In3GaSe2S2 (space group R3m), -1% biaxial strain in the (0001) plane by rVV10 (remark: without LO-TO splitting) → highest phonon wavenumber at q = 0 (without LO–TO splitting) 276 cm^-1
AlZnAsS (space group R3m), +3% biaxial (10-10) strain at constant perpendicular cell length by PBEsol → calculated band-gap energy 0.85 eV
BiCa2I (space group R-3m) by PET-MAD-S 1.6 (machine-learned potential) → Hill shear modulus 15.13 GPa, E_VRH 37.81 GPa, C11 47.04 GPa, C12 16.32 GPa, C13 15.02 GPa, C33 40.27 GPa
InTaS2 (space group P-6m2), +2.4% [0001] uniaxial strain by HSE06 → calculated band-gap energy 0.00 eV
CuV2C (space group R-3m), lattice parameters set to V2RhC values by PBEsol → density of states within about 0.2 eV of the Fermi energy 0.726 states/eV per atom, mean carrier speed at the Fermi energy 2.869 10⁵ m/s, isotropically averaged Drude plasma energy 4.101 eV, ħω_p,ab 4.153 eV, unscreened plasma frequency along c 3.996 eV, directionally averaged resistivity–mean free path product 10.02 10⁻¹⁶ Ω m²
ZrS2 (space group R-3m), +3% biaxial strain in the (0001) plane by LDA → calculated minimum vertical band gap 1.220 eV
ScPt2Al3 (space group P6/mmm) by HSE06 → formation energy per atom -1.06 eV per atom
AgSnBr3 (space group P1) by ωB97X → calculated minimum vertical band gap 7.749 eV